DFT results

With r²SCAN, we obtain for ScIn<sub>3</sub>O<sub>6</sub> (10-14) (space group #146) a surface energy of 1.53 J/m2.
With HSE, we obtain for CaTa2F12 (space group R-3) a calculated energy band gap of 8.81 eV.
Calculations on YNi<sub>2</sub>Si<sub>2</sub> (space group #139) with r²SCAN yield a modulus of rigidity of 78 GPa and an E of 199 GPa.
Calculations on CuZnAl (100) (space group #216) with r²SCAN yield a surface energy of 0.85 J/m2.
With r²SCANh, we obtain for Sr<sub>16</sub>Ti<sub>6</sub>IrTaO<sub>32</sub> (space group #123) a calculated energy band gap of 1.68 eV.
With HSE, we obtain for TlYCl<sub>6</sub> (space group #14) a calculated energy band gap of 2.60 eV.
Calculations on KPb12MoS14 (space group R-3) with r²SCAN (remark: the magnetic order is undecided) yield a largest atomic magnetic moment of 2.08 μB, a saturation magnetic polarisation J<sub>s</sub> of 0.05 T and a FM stabilisation energy against the most favourable competing order of 1 meV per magnetic atom.
Calculations on KAl<sub>3</sub>Si<sub>2</sub>F<sub>18</sub> (space group #164) with HSE yield a calculated minimum direct band gap of 9.42 eV.
Calculations on Ni<sub>4</sub>IrB<sub>3</sub> (space group #140) with r²SCAN yield a magnetic moment of 0.00 μB/atom.
Calculations on CuPN2 (space group I-42d) with DD-r²SCANH with spin-orbit coupling yield a calculated energy band gap of 3.53 eV.
With r²SCAN, we obtain for CsTi<sub>3</sub>O<sub>6</sub> (space group #12) an atomic volume of 14.8 Å³ per atom.
With r²SCAN, we obtain for Zr<sub>4</sub>Mn<sub>3</sub>Fe<sub>3</sub>Co<sub>2</sub> (111) (space group #38) a surface energy of 2.26 J/m2.
With r²SCAN, we obtain for ThTaN<sub>3</sub> (space group #62) a fraction of the positive contribution to thermal expansion canceled by modes with negative Grüneisen parameters at room temperature (r2SCAN) of 0.00 %.
With r²SCAN, we obtain for La<sub>4</sub>NiRu<sub>2</sub>Si (001) (space group #6) (remark: on the second side of (001), C next to La, H to Ru) a r2SCAN energy of CH<sub>4</sub> fragments coadsorbed on neighboring sites of -0.57 eV.
Calculations on GeSi3 (space group P-3m1) with the study of doping limits (r²SCAN, against HSE06's band edges) yield a p-type Fermi-level pinning energy above the valence-band maximum of -1.69 eV and a CBM energy minus n-type Fermi-level pinning energy of -0.72 eV.
Calculations on LaAl<sub>3</sub>C<sub>3</sub> (space group #160) with r²SCAN yield an atomic volume of 13.6 Å³ per atom.